formula, space group, functional, computed smallest direct gap [eV]
C6H4N2Se, P21/c, DFT (LDA), 3.208